Calculated properties

[r²SCAN] Ti3Fe4As4 (titanium iron arsenide) [Pm, monoclinic]: volume per atom = 15 Å³/atom